RuAl (space group Pm-3m), under (110)[1-11] shear, all other stress components relaxed / PBEsol (remark: past the first instability in r2SCAN) / true shear stress τ at γ = 21%: 17.1 GPa / true shear stress τ at γ = 24.5%: 17.9 GPa / true shear stress τ at γ = 26.2%: 17.4 GPa / true shear stress τ at γ = 28%: 16.0 GPa
Si3N4 (space group P6_3/m), β-Si3N4 structure, (01-10)[2-1-10] shear, other stress components relaxed / PBEsol / true shear stress τ at γ = 18.4%: 17.3 GPa / true shear stress τ at γ = 18.8%: 16.6 GPa / true shear stress τ at γ = 19.2%: 14.6 GPa / true shear stress τ at γ = 21%: 14.6 GPa
TiSi2 (space group Fddd), structure type C54, axis convention c > a > b, shear plane (001), shear direction [110], other σ_ij = 0 / r²SCAN / true shear stress τ at γ = 1.4%: 1.22 GPa / true shear stress τ at γ = 3.5%: 3.05 GPa / true shear stress τ at γ = 7%: 6.17 GPa / true shear stress τ at γ = 10.5%: 9.28 GPa / true shear stress τ at γ = 14%: 12.1 GPa / true shear stress τ at γ = 17.5%: 14.5 GPa
GaAs (space group F-43m), ordered alloy with Al substituting for 1 of 4 Ga atoms, neutral Ga3AlAs4 supercell, space group P-43m, (111)[11-2] shear, all other stress components relaxed / PBEsol / true shear stress τ at γ = 21%: 4.63 GPa / true shear stress τ at γ = 24.5%: 4.88 GPa / true shear stress τ at γ = 28%: 4.99 GPa / true shear stress τ at γ = 31.5%: 4.85 GPa
TaN (space group Fm-3m), in shear on (111) along [11-2], other stresses relaxed / RPBE (remark: in r2SCAN the structure is unstable, or nearly so, even before it's strained) / true shear stress τ at γ = 1.4%: 1.45 GPa / true shear stress τ at γ = 3.5%: 3.74 GPa / true shear stress τ at γ = 7%: 6.83 GPa / true shear stress τ at γ = 8.8%: 8.25 GPa / true shear stress τ at γ = 9.6%: 8.51 GPa / true shear stress τ at γ = 10.5%: 8.22 GPa
Ge (space group Fd-3m), in shear on (111) along [1-10], other stresses relaxed / PBEsol / true shear stress τ at γ = 1.4%: 0.58 GPa / true shear stress τ at γ = 3.5%: 1.42 GPa / true shear stress τ at γ = 7%: 2.76 GPa / true shear stress τ at γ = 10.5%: 3.88 GPa / true shear stress τ at γ = 14%: 4.66 GPa / true shear stress τ at γ = 17.5%: 5.17 GPa
Mo (space group Im-3m), under (001)[100] shear, all other stress components relaxed / PBEsol / true shear stress τ at γ = 1.4%: 1.52 GPa / true shear stress τ at γ = 3.5%: 3.73 GPa / true shear stress τ at γ = 7%: 7.47 GPa / true shear stress τ at γ = 10.5%: 11.3 GPa / true shear stress τ at γ = 14%: 14.9 GPa / true shear stress τ at γ = 17.5%: 18.2 GPa
Si (space group Fd-3m), ordered alloy with Mg substituting for 1 of 16 Si atoms, neutral Si15Mg supercell, space group F-43m, (111)[11-2] shear, all other stress components relaxed / r²SCAN / true shear stress τ at γ = 21%: 5.34 GPa / true shear stress τ at γ = 24.5%: 5.83 GPa / true shear stress τ at γ = 28%: 6.15 GPa / true shear stress τ at γ = 31.5%: 6.09 GPa / true shear stress τ at γ = 35%: 6.11 GPa / true shear stress τ at γ = 38.5%: 6.13 GPa
CoSi2 (space group Fm-3m), C1 fluorite lattice, fully relaxed shear along [-1-12] on the (111) plane / PBEsol (remark: past the first instability in r2SCAN) / true shear stress τ at γ = 35%: 17.7 GPa / true shear stress τ at γ = 36.8%: 17.6 GPa / true shear stress τ at γ = 38.5%: 12.9 GPa
C (space group Fd-3m), in shear on (111) along [11-2], other stresses relaxed / r²SCAN / true shear stress τ at γ = 1.4%: 7.26 GPa / true shear stress τ at γ = 3.5%: 17.8 GPa / true shear stress τ at γ = 7%: 34.3 GPa / true shear stress τ at γ = 10.5%: 49.2 GPa / true shear stress τ at γ = 14%: 62.5 GPa / true shear stress τ at γ = 17.5%: 74.0 GPa
LiTaO3 (space group R3c), LiNbO3 prototype, fully relaxed shear in the (0001)[2-1-10] slip system / PBEsol / true shear stress τ at γ = 15.8%: 9.04 GPa / true shear stress τ at γ = 17.5%: 8.42 GPa
GaN (space group P63mc), wurtzite structure, in shear on (10-11) along [-12-10], other stresses relaxed / RPBE / true shear stress τ at γ = 1.4%: 1.38 GPa / true shear stress τ at γ = 3.5%: 3.44 GPa / true shear stress τ at γ = 7%: 6.76 GPa / true shear stress τ at γ = 10.5%: 9.90 GPa / true shear stress τ at γ = 14%: 12.8 GPa / true shear stress τ at γ = 17.5%: 15.3 GPa